Q: What does HSE06 with 10% exact exchange give for In1 Ir1 O4 (P2$_1$/c) (share: 10)?
A: The energy gap E$_g$ from HSE06 with a mixing parameter of 10% is 0.00 eV.